According to r²SCAN+D3(BJ), orthorhombic tungsten sulfoselenide in Imm2 has a relative energy vs. the C2/m ordering with 65% heteroatomic pairs of -0.064 meV atom⁻¹.